Computed values

r2SCAN + spin-orbit coupling predicts that InF2 (space group C2/c) has an intrinsic S at T = 900 K (DOS scattering model) of -718 uV/K.
HSE06 + spin-orbit coupling gives CuAu-I Ga0.5Al0.5As an intrinsic S at T = 900 K (DOS scattering model) of -806 uV/K.